DFT results

trigonal Al2CuNiPt in P3m1, #156
functional: SevenNet-0 (machine-learned potential)
bulk modulus B0: 140 GPa

orthorhombic In4Ni in Ccce, #68, (110) face, 11.1 Å slab
functional: PBE
mean nearest-neighbour distance: 2.592 Å
film thickness (nucleus to nucleus): 9.168 Å
minimum distance between any two atoms: 2.565 Å

rhombohedral IrRu in R-3m, #166, (11-20) face, 8.1 Å slab
functional: r2SCAN
mean nearest-neighbour distance: 2.579 Å
film thickness (nucleus to nucleus): 6.519 Å
minimum distance between any two atoms: 2.556 Å

WSeTe, neutral tellurium-site vacancy in a sheet, supercell of 36 atoms
functional: PBEsol
remark: doubtful
electron affinity χ: 4.2 eV

Pb3Zr2TiO9 in Pm
functional: PBEsol
ΔEf: -2.5 eV per atom

orthorhombic Ag2Se, (001) face, 15.4 Å slab
functional: HSE06
theoretical Eg (direct): 0.473 eV
experiment: bulk Ag2Se (P212121): band gap = 0.08 eV (293 K)

tetragonal AuNa2 in I4/mcm, #140, (101) face, 8.8 Å slab
functional: PBE+D4
remark: doubtful: it includes the strain energy of another functional's geometry
surface energy γ: 0.4 J/m²

rhombohedral As3P in R-3m, #166, (10-11) face, 21.7 Å slab
functional: PBEsol
electron work function: 4.5 eV